Task: estimate the rev-vdW-DF2 result for TaMo5 (space group #65).
Answer: DOS within ~0.2 eV of E_F 0.531 states/eV per atom